Task: estimate the r²SCAN with semicore states result for a Ga atom (bonded to 4 O at 1.82 to 1.93 Å) in melt-quenched amorphous InGaZnO₄ (quench rate 3 K/ps) (quenched sample no. 4, free of defects) (remark: such values missed their lab check; a learned potential made the glass; the sign means little, as η is near 1).
Answer: quadrupole coupling C_Q of ⁷¹Ga 12.3 MHz

Task: estimate the RPBE on r²SCAN geometries result for one impact of a neutral 15 eV Ar atom on clean Si(100) surface with the p(2×2) buckled-dimer reconstruction (incident perpendicular to a 0 K slab, targeted 0.1 Å from the uppermost Si atom, undeflected path passing 0.10 Å from a top Si atom and 1.82 Å from one 1.4 Å below the top) (remark: not checked against measurements; one trajectory, not a mean; too near zero to tell its sign).
Answer: lasting energy change (of the relaxed slab and whatever left it, at rest, over the untouched slab and the free projectile) 0.74 eV

Q: What does r²SCAN+rVV10 give for a surface O atom (bonded to 2 H and Hf; donating an H bond to F; 0.4 Å above the adsorbate-free surface's top heavy atom) beside intact adsorbed WF6 on amorphous HfO2 with 6.7 OH per nm² (coverage 0.84 per nm²) (remark: one small patch, and a learned potential made the glass; partly dissociated, with a bond stretched by over 18%; a bond of the surface opens)?
A: The shortest bond length O-H is 0.96 Å, the longest bond length O-H is 0.99 Å, the bond length O-Hf is 2.24 Å and the hydrogen-bond length from H to its acceptor (donated to F) is 1.58 Å.

Q: What does r²SCAN+rVV10 give for HfCl₄ on clean Re(0001) (adsorbed without dissociation, 0.95/nm²)?
A: The deformation energy of the surface is 0.29 eV, the deformation energy of the adsorbate is 2.86 eV, the interaction energy of the deformed adsorbate and surface is -5.75 eV, the nonlocal dispersion term of the adsorption energy is -0.91 eV, the zero-point energy change on adsorption is 0.01 eV and the highest harmonic wavenumber of the adsorbate is 290 cm-1.

Task: estimate the ωB97M-V//r²SCAN+rVV10 result for the reaction O-H* + AlMe2(OiPr) → O-AlMe(OiPr)* + CH4 (first ligand exchange) on a-SiO₂ with 4.1 OH/nm² (surface supercell of 1.45 nm²) (remark: not checked against measurements; one patch of a glass that a learned potential made; the reference surface relaxed to a lower form).
Answer: adsorption energy before reaction (negative if bound) -1.75 eV, reaction energy (from the separated reactants to the separated products) -3.08 eV and reaction energy (from the separated reactants to the adsorbed products, before desorption) -2.35 eV

Q: What does harmonic transition-state theory on rev-vdW-DF2 give for the reaction HCOOH* → CHOH* + O* on Ru(0001) precovered with 1.3 PhEt per nm² (1.59 nm² cell, PhEt: ethylbenzene) (remark: this method missed its lab check on clean surfaces' barriers; any barrier to entering the layer is left out)?
A: The log10 of the reaction probability per collision from the gas (300 °C, if the layer doesn't block it) is -2.5.

Task: estimate the optB88-vdW//r²SCAN+rVV10 result for the reaction RuO4 → RuO4* (in which the surface's Si-N bond parts) at a full inhibitor layer of pivalic acid (bound by tBuCOOH + NH2* → C5H9O2* + NH3; 3.4 per nm²) on amorphous Si₃N₄ with 4.3 NH₂ and 4.3 NH per 100 Å² of surface (supercell area of 1.16 nm²) (remark: not checked against measurements; a structure isn't fully relaxed; from a constrained structure, not a true saddle; its edge-sharing tetrahedra may be unusually reactive; its electronic state is in doubt; one patch of a glass that a learned potential made; other bonds change too; the slab has a lower form).
Answer: activation barrier (from the adsorbed state) 4.20 eV

Q: What does RPBE//rev-vdW-DF2 give for the elementary step *CH₃C(O)₂CHC(CH₃)O → *acac + *O over Mo(110) (acac: acetylacetonate) (remark: not checked against measurements)?
A: The reaction energy (each species adsorbed separately) is -1.43 eV.

Q: What does optB88-vdW//r²SCAN+rVV10 give for the reaction C2F3O2* + H* → CF3COOH at a full inhibitor layer of CF3COOH (bound by CF3COOH + OH* → C2O2F3* + H2O; 3.6 per nm²) on a-Al₂O₃ (7.2 OH/nm²) (supercell area of 1.11 nm²) (remark: r2SCAN+rVV10 missed its lab check on layers' densities and losses; one patch of a glass that a learned potential made; the slab has a lower form)?
A: The activation barrier is 0.77 eV, the reaction energy (to the adsorbed products) is 0.63 eV, the reaction energy (to the separated products) is 1.61 eV and the desorption energy of the gaseous product is 0.98 eV.